DFT results

We ran rVV10 on silicon monotelluride (R-3m) (remark: doubtful) and found that its density of states within about 0.4 eV of the Fermi level is 0.278 states/eV per atom.
When In4N2PAs (Cm) is calculated with PET-OMAD-S (machine-learned potential), the volume is 21 Å³ per atom.
We ran B3PW91 on the neutral V_Ir defect in YIrZn4 (F-43m) (24-atom cell) (remark: doubtful) and found that its net spin moment of the cell is 0.249 μB and its largest spin moment on one atom is 0.018 μB.
We ran HSE on La2Ir2Al2Ga (C2/m) and found that its bulk modulus is 105 GPa.
We ran r2SCAN+D3(BJ) on a free-standing 2D crystal of AgCoCl3 (Cmc21) (1 layer) (remark: not the ground state) and found that its cleavage energy is 0.2 J/m².
When Ge2SiC (Pm) is calculated with DFT-LDA, the density of states within about 0.4 eV of the Fermi level is 0.082 states/eV per atom.
When the neutral Xe_i defect in CsGdZnTe3 (Cmcm) (36-atom cell) is calculated with HSE, the theoretical widest gap near the Fermi level is 1.865 eV, the theoretical gap between filled and empty levels is 1.865 eV, the net spin moment of the cell is 42 μB and the largest spin moment on one atom is 7.052 μB. In experiments on undoped CsGdZnTe3 (orthorhombic, Cmcm), the band gap is 2.12 eV (approximate).
We ran PET-OMat-S (machine-learned potential) on the neutral V_Yb defect (site 3 of 3) in Yb7Au3 (P63mc) (40-atom cell, Au-rich) and found that its formation energy is 0.7 eV.
We ran HISS on a slab model of the (0001) surface of Ir2In3 (about 11 Å thick, with Zn for the outermost In) and found that its density of states within about 0.2 eV of the Fermi level is 0.298 states/eV per atom.
We ran rev-vdW-DF2 on PbBi2Te3Se (Pm) and found that its formation energy is -0.3 eV per atom.
When the (110) surface of La5YAg4 (P4/mmm) (5.3 Å film) is calculated with HSE (remark: doubtful: it includes the strain energy of another functional's geometry), the surface energy is 0.8 J/m².
When the (010) surface of Ag2CdSiS3Se (Cm) (7.8 Å film) is calculated with GGA-PBEsol, the ionization potential is 6.0 eV.
We ran r²SCAN on the (11-20) surface of MgYAu4Zn2 (R-3m) (9.0 Å film) and found that its theoretical band gap is 0.0 eV.
We ran r2SCAN+rVV10 on the Sn_As defect in In2GaP2As (P-3m1) (1 in 4) and found that its density of states within about 0.4 eV of the Fermi level is 0.378 states/eV per atom.
We ran r²SCAN on the Si_Ge defect (12-fold site) in LaGe3 (R-3m) (11.1% Si) (remark: doubtful: the k-mesh, or the interpolation on it, may be too coarse) and found that its lattice constant a is 6.427 Å and its lattice constant c is 21.86 Å.
When Ag5Al4 (I4/mmm) is calculated with r²SCAN, the volume is 16 Å³ per atom.
We ran SCAN+rVV10 on the neutral N_i defect in YHf2Zr3N6 (P-1) (36-atom cell, from the pure elements) (remark: doubtful: it includes the strain energy of another functional's geometry) and found that its formation energy is 2.2 eV.
When the Sn_In defect (site 1 of 8) in In4P3Sb (P1) (1 in 16) is calculated with SevenNet-l3i5 (machine-learned potential), the substitution energy is 0.4 eV.
We ran DFT-LDA on the neutral K_Cs defect in CsK2InCl6 (R3) (40-atom cell, from the pure elements) (remark: doubtful: it includes the strain energy of another functional's geometry) and found that its formation energy is 0.4 eV.
When Bi2LaAlO6 (R3) is calculated with r²SCAN, the volume is 14 Å³ per atom.
We ran r²SCAN on LaCo2Pt2Si (Cmmm) and found that its net magnetic moment is 0.4 μB per atom.
When the neutral Al_Cu defect (next to 4 Al, 2 Cu and 2 V) in VCu5Al2 (Pmmm) (32-atom cell) is calculated with r²SCAN, the mean outward shift of the defect site's first shell of neighbours is 0.073 Å and the largest shift of a host atom is 0.154 Å.
When Al7BSb8 (Imm2) is calculated with GGA-PBEsol, the volume is 29 Å³ per atom.
We ran HSE on the S_O defect (site 6 of 8) in HfSnGe2O8 (Pm) (1 in 32) (remark: doubtful: it includes the strain energy of another functional's geometry) and found that its substitution energy is 4.1 eV.